DFT results

We ran TPSS on AlIn2NP2 (Pm) (remark: doubtful: it includes the strain energy of another functional's geometry) and found that its mixing energy relative to In3NP2 and Al3NP2 in the Pm structure is 34.06 meV atom⁻¹.
We ran LDA on Al2InNP2 (Pm, No. 6) (remark: doubtful: it includes the strain energy of another functional's geometry) and found that its mixing energy relative to In3NP2 and Al3NP2 in the Pm structure is 23.23 meV atom⁻¹.